First-principles data

r2SCAN+U gives CrSbO3 in R3m a density of 5.88 g/cm³.

r2SCAN+U+rVV10 predicts that ScCrF5 in P21/m has a density of 3.11 g/cm³ and an energy above competing phases of 37 meV/atom.

r2SCAN meta-GGA gives tetragonal Cr1 Mn1 N2 in I-42d a density of 5.08 g/cm³, an energy above competing phases of 119 meV/atom, a cohesive energy of 4.68 eV/atom and a states at Fermi level of 0.16 per eV per atom.

r2SCAN meta-GGA predicts that CsHgF in Pnma has a density of 6.43 g/cm³, an energy above competing phases of 129 meV/atom and a cohesive energy of 2.45 eV/atom.

DFT (PBE) predicts that trigonal Hf2 S5 Sn1 in P3m1 has a density of 4.62 g/cm³, an energy above competing phases of 36 meV/atom and a cohesive energy of 5.18 eV/atom.

DFT (PBE) predicts that tetragonal Fe1 Ni2 Pt1 in I-4m2 has a density of 12.26 g/cm³, an energy above competing phases of -6 meV/atom, a cohesive energy of 5.15 eV/atom and a states at Fermi level of 1.06 per eV per atom.

r2SCAN meta-GGA predicts that Sr2CuMnO6 in Fm-3m has a density of 5.69 g/cm³, an energy above competing phases of 144 meV/atom, a cohesive energy of 4.80 eV/atom and a states at Fermi level of 0.35 per eV per atom.

r2SCAN meta-GGA gives rhombohedral B1 Ba2 Be1 Lu1 O6 in R3m a density of 6.20 g/cm³, an energy above competing phases of 7 meV/atom and a cohesive energy of 6.40 eV/atom.

r2SCAN meta-GGA gives CoZnGe in Imm2 a density of 7.84 g/cm³, an energy above competing phases of 37 meV/atom, a cohesive energy of 3.40 eV/atom and a states at Fermi level of 0.39 per eV per atom.

r2SCAN meta-GGA predicts that cubic Al1 Be1 F6 Na1 in F-43m has a density of 3.20 g/cm³ and a cohesive energy of 4.98 eV/atom.

r2SCAN meta-GGA predicts that CoBe2Al in Fm-3m has a density of 4.44 g/cm³, a cohesive energy of 4.09 eV/atom and a states at Fermi level of 0.456 per eV per atom.

r2SCAN meta-GGA gives marcasite-type OsAs2 a density of 11.04 g/cm³, an energy above competing phases of -184 meV/atom and a cohesive energy of 4.90 eV/atom. Measurements on it find a density of 11.21 g/cm³ (omeiite).